Formula	Case	Theory	Remark	Result
methylated amorphous SiO2 with 2.8 Si-CH3/nm² and 1.4 OH/nm² (model of SiOCH)	tris(acetylacetonato)ruthenium adsorbed on a full inhibitor layer of (dimethylamino)trimethylsilane (bound by SiMe3(NMe2) + H* → SiC3H9* + C2H7N; 0.7 per nm²), 1.45 nm² cell	transition-state theory on HSE06-D3(BJ)//r2SCAN+rVV10	not checked against measurements; crowded by its periodic images; one patch of a glass that a learned potential made; the slab may have a lower form; with estimated vibrations	Arrhenius activation energy of molecular desorption (250 °C) 1.14 eV; log10 of the rate constant of molecular desorption in s⁻¹ (150 °C) 5.7; log10 of the rate constant of molecular desorption in s⁻¹ (250 °C) 8.3; log10 of the rate constant of molecular desorption in s⁻¹ (350 °C) 10.1
amorphous Si3N4 with 4.3 NH2 and 4.3 NH per 100 Å² of surface	(1,3-cyclohexadiene)(p-cymene)ruthenium adsorbed on a full inhibitor layer of acetylacetone (enol) (bound by Hacac + NH2* → C5H7O2* + NH3; 3.4 per nm²), less one molecule per cell,, 1.16 nm² cell	transition-state theory on HSE06-D3(BJ)//r2SCAN+rVV10	not checked against measurements; crowded by its periodic images; one patch of a glass that a learned potential made; the slab has a lower form; with estimated vibrations	Arrhenius activation energy of molecular desorption (250 °C) 0.71 eV; log10 of the rate constant of molecular desorption in s⁻¹ (150 °C) 10.5; log10 of the rate constant of molecular desorption in s⁻¹ (250 °C) 12.1
bare tungsten(110)	MoF6 adsorbed on a full inhibitor layer of aniline (bound by aniline → C6H6N* + ½ H2; 2.0 per nm²), 1.48 nm² cell	transition-state theory on rev-vdW-DF2//r2SCAN+rVV10	not checked against measurements; with estimated vibrations	Arrhenius activation energy of molecular desorption (400 °C) 3.53 eV; log10 of the rate constant of molecular desorption in s⁻¹ (250 °C) -17.5; log10 of the rate constant of molecular desorption in s⁻¹ (400 °C) -9.9; log10 of the rate constant of molecular desorption in s⁻¹ (550 °C) -5.1
clean (100)-oriented TiN surface	MoF6 adsorbed on a full inhibitor layer of ethanol (bound by EtOH → C2H5O* + ½ H2; 6.7 per nm²), less one molecule per cell,, 1.78 nm² cell	transition-state theory on rev-vdW-DF2//r2SCAN+rVV10	not checked against measurements; with estimated vibrations	Arrhenius activation energy of molecular desorption (400 °C) 3.17 eV; log10 of the rate constant of molecular desorption in s⁻¹ (250 °C) -12.8; log10 of the rate constant of molecular desorption in s⁻¹ (400 °C) -6.0; log10 of the rate constant of molecular desorption in s⁻¹ (550 °C) -1.7
bare amorphous Al2O3	RuO4 adsorbed, 1.11 nm² cell	transition-state theory on r2SCAN+rVV10	one patch of a glass that a learned potential made	Arrhenius activation energy of molecular desorption (250 °C) 1.53 eV; log10 of the prefactor of molecular desorption in s⁻¹ (250 °C) 17.5; log10 of the rate constant of molecular desorption in s⁻¹ (150 °C) -0.7; log10 of the rate constant of molecular desorption in s⁻¹ (250 °C) 2.8; log10 of the rate constant of molecular desorption in s⁻¹ (350 °C) 5.1; log10 of the rate constant of molecular desorption in s⁻¹ (450 °C) 6.8
amorphous TiO2 with 4.1 OH/nm²	HfCl4 adsorbed on a full inhibitor layer of aniline (bound by aniline + OH* → C6H6N* + H2O; 2.7 per nm²), less one molecule per cell,, 1.46 nm² cell	transition-state theory on optB88-vdW//r2SCAN+rVV10	not checked against measurements; one patch of a glass that a learned potential made; with estimated vibrations	Arrhenius activation energy of molecular desorption (250 °C) 2.39 eV; log10 of the rate constant of molecular desorption in s⁻¹ (150 °C) -10.6; log10 of the rate constant of molecular desorption in s⁻¹ (250 °C) -5.2; log10 of the rate constant of molecular desorption in s⁻¹ (350 °C) -1.5
amorphous HfO2 with 6.7 OH per nm²	isopropoxodimethylaluminium adsorbed, 1.19 nm² cell	transition-state theory on optB88-vdW//r2SCAN+rVV10	not checked against measurements; includes a rearrangement of the surface; one patch of a glass that a learned potential made	Arrhenius activation energy of molecular desorption (250 °C) 2.54 eV; log10 of the rate constant of molecular desorption in s⁻¹ (150 °C) -9.5; log10 of the rate constant of molecular desorption in s⁻¹ (250 °C) -3.6; log10 of the rate constant of molecular desorption in s⁻¹ (350 °C) 0.3; log10 of the rate constant of molecular desorption in s⁻¹ (450 °C) 3.1
bare Mo(110)	chlorotrimethylsilane adsorbed, 1.12 nm² cell	transition-state theory on r2SCAN+rVV10	-	Arrhenius activation energy of molecular desorption (250 °C) 0.70 eV; log10 of the prefactor of molecular desorption in s⁻¹ (250 °C) 15.8; log10 of the rate constant of molecular desorption in s⁻¹ (150 °C) 7.3; log10 of the rate constant of molecular desorption in s⁻¹ (250 °C) 9.0; log10 of the rate constant of molecular desorption in s⁻¹ (350 °C) 10.1; log10 of the rate constant of molecular desorption in s⁻¹ (450 °C) 10.8